At the LAK level, SnSi4C3Ge2 (Imm2) shows a density of states N(E) averaged over approximately EF ± 0.2 eV of 0.135 states/eV per atom.

At the HSE06 level, TlRuCrO₆ (No. 163) (remark: doubtful) shows a maximum site-projected spin moment of 2.077 Bohr magnetons.

According to MACE-MPA-0 (machine-learned potential), PdCo₂Ge₂ (No. 127) (remark: without LO-TO splitting) has a top zone-centre optical mode of 241 cm⁻¹.

According to B3LYP, PbMgAsO4F (C2/c) (on the lattice of CaMgAsO4F) has a calculated VBM–CBM gap of 5.11 eV.